Computed values

Ce-doped In$_{2}$O$_{3}$ (Ia-3, 6.25% of In sites substituted, 1.9×10²¹ cm⁻³), periodic array of neutral dopants, site beside 6 O, at the undoped r2SCAN lattice, site symmetry 2, no spin-orbit coupling
functional: TASK on r2SCAN geometries
remark: not checked against measurements; another form is close in energy, and other methods may prefer it; dopant states pin the Fermi level, so the carrier count is an estimate
mean energy of the minority-spin Ce f level in the conduction band (above the valence band edge): 5.37 eV
bottom of the minority-spin Ce f level in the conduction band (above the valence band edge): 5.14 eV
top of the minority-spin Ce f level in the conduction band (above the valence band edge): 5.66 eV
filling of the minority-spin Ce f level in the conduction band: 0.0 %
share on Ce of the minority-spin Ce f level in the conduction band: 92 %